Computed values

KNaBi2Ti4O12 (space group Amm2), Ge_Bi (site 2 of 2), 1 in 4 by DFT-PBEsol (remark: doubtful) -> calculated widest gap near the Fermi level 0.736 eV
Ga7P3As3Sb (space group R3m), Sn_Ga (site 5 of 7), 1 in 21 by DFT-r2SCAN -> lattice constant a 4.022 Å, lattice constant c 68.58 Å, mean distance from the doped site to its 4 nearest neighbours 2.615 Å, change in volume per atom 1.841 %
TaMnPt2 (space group I4/mmm), (100) surface, 5.8 Å film by DFT-HSE06 (remark: doubtful: it includes the strain energy of another functional's geometry) -> surface energy 2.14 J/m2
Ta5Mo3 (space group C2/m) by DFT-PBEsol -> volume 16.7 Å³/atom
UCu5 (space group F-43m) by SOGGA -> density of states within about 0.4 eV of the Fermi level 2.478 states/eV per atom
Y2PdCuAl4 (space group Amm2), (010) surface, 8.5 Å film by DFT-HSE06 -> density of states within about 0.2 eV of the Fermi level 0.458 states/eV per atom
Mg3N2 (space group P6_3/mmc), S_N (5-fold site), 1 in 28 by DFT-PBEsol -> substitution energy 1.07 eV
In4SbTe3 (space group I4/mmm) by DFT-PBEsol -> formation energy -0.23 eV/atom
Ir3PtAl4 (space group P4/mmm), neutral V_Al (13-fold site), 32-atom cell, from the pure elements by DFT-r2SCAN -> formation energy 2.37 eV
HfLi4Hg (space group C2/m) by AM05 -> formation energy 0.06 eV/atom
Ga4SeS3 (space group C2/m) by rVV10 -> volume 23.3 Å³/atom
MgZn4S4Te (space group R3m), (11-20) surface, 5.9 Å film by HISS (remark: doubtful: it includes the strain energy of another functional's geometry) -> surface energy 0.43 J/m2
WMoCuAl5 (space group P4/mmm), neutral Al_W, 32-atom cell by WC -> density of states within about 0.4 eV of the Fermi level 0.340 states/eV per atom
Al5AsSb4 (space group I-4) by DFT-PBEsol -> calculated widest gap near the Fermi level 1.148 eV, calculated gap between filled and empty levels 1.148 eV
Cs2ClF (space group P4/mmm) by DFT-PBEsol -> volume 35.0 Å³/atom
CsFeGaF6 (space group P312), (11-20) surface, 5.4 Å film by DFT-PBEsol -> surface energy 0.28 J/m2
Hf3Si2 (space group P4/mbm), Lu substituting for Hf (4-fold site), 1 in 24 by DFT-r2SCAN -> density of states within about 0.4 eV of the Fermi level 0.630 states/eV per atom
Ta2MoWSe8 (space group Pm) by r2SCAN+D3(BJ) -> density 8.303 g/cm³, mean distance to the nearest neighbour 2.558 Å, lattice constant a 5.856 Å, lattice constant b 3.383 Å, lattice constant c 13.00 Å, β of the conventional cell 98.60 °
MgVO3 (space group Cmcm), (010) surface, 10.1 Å film by DFT-PBEsol -> net magnetic moment 0.20 μB/atom
CaIrIn4 (space group Pmma), (001) surface, 7.4 Å film by HSEsol -> density of states within about 0.2 eV of the Fermi level 0.809 states/eV per atom
MgLaSn (space group I4/mmm) by r2SCAN+SOC -> density of states within about 0.2 eV of the Fermi level 0.463 states/eV per atom
In2Ga5P2As5 (space group Imm2), neutral V_As (site 5 of 5), 28-atom cell, from the pure elements by rev-vdW-DF2 (remark: doubtful: it includes the strain energy of another functional's geometry) -> formation energy 2.25 eV
SrCu2SiS4 (space group I-42m) by SG4 -> mean electron effective mass 0.25 m_e
HfP2O6F2 (space group P-3m1), freestanding sheet, 1 layer by MGGAC -> calculated smallest direct gap 5.920 eV